| Compound | Space group | Theory | Result |
|---|---|---|---|
| trigonal CdBiCsCl6 | #149 | r2SCAN+rVV10 | electric field gradient Vzz at Cs -4.13 ×10²¹ V/m²; electric field gradient asymmetry η at the cesium nucleus 0.00; Cs NQCC (absolute value) 0.342 MHz; highest nuclear quadrupole resonance frequency of cesium 0.073 MHz; electric field gradient Vzz at Bi 0.83 ×10²¹ V/m²; electric field gradient asymmetry η at the bismuth nucleus 0.00 |
| orthorhombic Al2AuMg8 | #71 | r²SCAN | D(EF) with spin-orbit interaction 0.32 per eV per atom |
| triclinic C16H12N4O22Rb2U | #2 | r2SCAN+U | number of electrons in occupied 4p states per Rb atom 6.0; occupied Rb 4p band centre relative to the VBM -8.15 eV; number of electrons in occupied 6d states per U atom 1.7; occupied U 6d band centre relative to the VBM -3.39 eV; number of electrons in occupied 5f states per U atom 2.6; occupied U 5f band centre relative to the VBM -1.77 eV |
| trigonal Mn3Te2Se4 | #156 | HSE06 | calculated bandgap energy 0.00 eV |
| cubic Re3Ba4NaO12 | #229 | r²SCAN | mean atoms-in-molecules (AIM) basin volume for Na 6.6 Å³; mean atoms-in-molecules (AIM) basin volume for Ba 21.3 Å³; mean atoms-in-molecules (AIM) basin volume for Re 10.2 Å³; mean atoms-in-molecules (AIM) basin volume for O 12.3 Å³ |
| Ba8Cu3In4N5 | Immm | r2SCAN+rVV10 | L* 69; CIE a* -1; CIELAB b* 1; CIELAB chroma C* 2 |
| Li2ZnGe | F-43m | r2SCAN shifted to the HSE06 gap | static refractive index n(0) 4.38; high-frequency dielectric constant 19.2; refractive index n (λ = 589 nm) 5.46; direct absorption onset at α = 1 μm⁻¹ 1.38 eV; calculated onset–gap separation (E_onset − E_gap) 1.02 eV; direct absorption onset at α = 10 μm⁻¹ 1.59 eV |
| V12RuSi3 | Pmmm | r²SCAN | number of electrons in occupied 3d states per V atom 4.0; occupied V 3d band center relative to the Fermi level -1.67 eV; number of electrons in occupied 4d states per Ru atom 7.3; occupied Ru 4d band center relative to the Fermi level -3.25 eV; number of electrons in occupied 3p states per Si atom 3.2; occupied Si 3p band center relative to the Fermi level -3.66 eV |
| orthorhombic SnAu8 | #71 | r²SCAN | ε1 at 633 nm -14; imaginary dielectric function ε2(633 nm) 7.7 |
| Pd3Au2Bi2 | C2/m | r²SCAN | average interband dielectric loss factor ε″ over the 800–2500 nm band 35 |
| orthorhombic PuRbSbO6 | #74 | r²SCAN | CBM effective mass 1.90 mₑ |
| trigonal Al2Cu3Pt4 | #164 | r²SCAN | D(EF) with spin-orbit interaction 0.21 per eV per atom; E_coh (SOC) 4.98 eV/atom |
| rhombohedral Pd12BaGe6 | #166 | r²SCAN | volume-normalized absorption cross section of a small nanosphere in water (400–700 nm) 21 μm²/μm³; volume-normalized absorption cross section of a small nanosphere in water (700–1350 nm) 7.0 μm²/μm³ |
| orthorhombic NiEuGe2 | #63 | r²SCAN | average volume per atom 18.7 Å^3/atom |
| monoclinic Pt4PdB | #15 | r²SCAN | L* 83; CIE a* 1; CIELAB b* 8; CIELAB chroma C* 8 |
| Ti2NbAs2 | P4/mbm | r²SCAN | formation energy -0.83 eV/atom |